compound; system; method; remark; quadrupole coupling constant C_Q of ¹¹⁵In [MHz]; electric field gradient asymmetry parameter
amorphous phase of InGaZnO₄ (3 K/ps quench); "In atom (neighbours O at 2.10, 2.15, 2.23, 2.32 and 2.50 Å; H at 1.77 Å; nearest metal Zn at 2.78 Å; 1.77 Å from the defect) at an O vacancy holding one H (charge -1; as H on metal; the missing O was bonded to 2 In and 1 Ga; nearest metals Ga at 1.7 Å, In at 1.8 Å, In at 2.2 Å, Ga at 3.3 Å and Zn at 3.5 Å)"; LAK on r2SCAN geometries; "such values missed their lab check, which had only other elements; a learned potential made the glass; it may ionize in a larger cell; metals trap two of the electrons, and in HSE06 such forms are almost never as stable as charge +1"; 284; 0.59